Simulation summary

## HfO2 with an interfacial layer of SiO2 on Si0.75Ge0.25(001) strained to match silicon, Si atom (bonded to 1 O at 1.69 Å, 1 S at 2.04 Å, 1 Si at 2.31 Å and 1 Ge at 2.32 Å; bonded to the added S; 0.7 Å into the Si0.75Ge0.25 from the Si0.75Ge0.25/SiO2 interface at the channel's upper face) at a Si dangling bond (backed by one Ge, one O and one Si) with added S (charge -1; 0.2 Å into the Si0.75Ge0.25 from the Si0.75Ge0.25/SiO2 interface at the channel's upper face) in a stack
PBEsol ΔSCF on HSE06 geometries results
remark: atoms' shifts narrowly missed their lab check; one small model of the interface; the alloy is an ordered stand-in; the frozen core made Si's shifts 12% too large in test molecules
core-level Si 2p binding-energy shift (relative to the mean line inside the Si0.75Ge0.25 without the defect): 0.29 eV
initial-state part of the Si 2p shift (relative to the mean line inside the Si0.75Ge0.25 without the defect): -0.14 eV
final-state (screening) part of the Si 2p shift (relative to the mean line inside the Si0.75Ge0.25 without the defect): 0.43 eV

## SiO2/4H-SiC structure (polar faces) after nitridation, Si atom (bonded to 1 H at 1.46 Å, 2 O at 1.62 to 1.65 Å and 1 N at 1.72 Å; bonded to the added H; 1.8 Å into the amorphous SiO2 from the interface at the Si face (0001) of 4H-SiC) at an O vacancy with added 2 H (charge 0; 1.3 Å into the amorphous SiO2 from the interface at the Si face (0001) of 4H-SiC) in a stack
r²SCAN ΔSCF on HSE06 geometries results
remark: atoms' shifts narrowly missed their lab check; one small model of the interface; the frozen core made Si's shifts 12% too large in test molecules; includes this model's interface dipole
core-level Si 2p binding-energy shift (relative to the mean line inside the 4H-SiC without the defect): 1.31 eV

## SiO2 on Si(001), Si atom (bonded to 3 O at 1.61 to 1.62 Å and 1 B at 2.09 Å; bonded to the added B; 0.3 Å into the Si from the interface) at a Si dangling bond (backed by three Si, a model of the Pb1 centre) with B in place of the Si (charge 0; 1.1 Å into the Si from the interface) in a stack
HSE06 ΔSCF results
remark: atoms' shifts narrowly missed their lab check; one small model of the interface; the frozen core made Si's shifts 12% too large in test molecules
core-level Si 2p binding-energy shift (relative to the mean line inside the Si without the defect): 2.20 eV

## Si3N4 on Si(001), Si atom (bonded to 3 Si at 2.36 to 2.50 Å; 2.1 Å from the defect's centre; 8.2 Å into the Si from the other interface) at a Si vacancy (charge 0; 9.3 Å into the Si from the interface) in a stack
PBEsol ΔSCF on HSE06 geometries results
remark: atoms' shifts narrowly missed their lab check; one small model of the interface; the frozen core made Si's shifts 12% too large in test molecules
core-level Si 2p binding-energy shift (relative to the mean line inside the Si without the defect): -0.02 eV
initial-state part of the Si 2p shift (relative to the mean line inside the Si without the defect): 0.47 eV
final-state (screening) part of the Si 2p shift (relative to the mean line inside the Si without the defect): -0.49 eV